RuPS (P21/c): theory against experiment

Density
- measured: 6.04 g/cm³ (arsenopyrite type, 298 K, X-ray density)
- calculated, r2SCAN+rVV10: 6.01 g/cm³
- calculated, GGA-PBE: 5.91 g/cm³
- calculated, GGA-PBEsol: 6.178 g/cm³
- calculated, r²SCAN: 6.04 g/cm³
- calculated, HSE: 6.177 g/cm³